[DFT-LDA] HfNiGe (P63mc, hexagonal): average volume per atom = 14.9 A^3/atom
[r²SCAN+D4] Ca6Se3S2 (C2/m, monoclinic): average volume per atom = 26.6 A^3/atom
[PET-MAD-S 1.6+D3(BJ) (machine-learned potential)] LiBa2CuP2 (P-6m2, hexagonal) (remark: without LO-TO splitting): highest phonon wavenumber at q = 0 (without LO–TO splitting) = 422 1/cm
[DFT (PBEsol)] Na3AuC4N4 (R3c, rhombohedral): Debye temperature ΘD from the average sound velocity = 176.8 K
[revPBE0] K2PdS2 (Cmc21, orthorhombic): Debye temperature ΘD from the average sound velocity = 232.2 K
[HSE06 hybrid DFT] VW3 (Immm, orthorhombic) (remark: doubtful: it includes the strain energy of another functional's geometry): E − E(Fm-3m) = 6.24 meV atom⁻¹
[AM05] Li3TaO4 (I-42m, tetragonal) (remark: without LO-TO splitting): highest phonon wavenumber at q = 0 (without LO–TO splitting) = 829 1/cm
[DFT (PBEsol)] La2YFe3Si6 (C2/m, monoclinic), strained +2.25% in shear between [100] and [010] (remark: without LO-TO splitting): highest phonon wavenumber at q = 0 (without LO–TO splitting) = 397 1/cm